Simulation summary

We ran PET-OMAD-S (machine-learned potential) on InAlSb2 (R3m) (+1.5% biaxial strain parallel to (0001)) and found that its volume is 32 Å³ per atom.
We ran GAM on LiRh2Mg (Fm-3m) and found that its volume is 15 Å³ per atom.
We ran r2SCAN on KAg3ZrSe4 (P-43m) and found that its volume is 30 Å³ per atom.
When TaRh3Zn2 (P4/mmm) is calculated with PBEsol, the volume is 14 Å³ per atom.